First-principles data

Formula & System & Theory & Remark & Highest zone-center phonon [cm⁻¹] \\
\hline
hexagonal close-packed lutetium & +2% equibiaxial strain in (11$\bar{2}$0) & PBEsol & without LO-TO splitting & 117 \\